[DFT-LDA] PtCu₂Al (P4/mmm): mean density of states in a window of roughly ±0.4 eV centred on EF = 0.365 states/eV per atom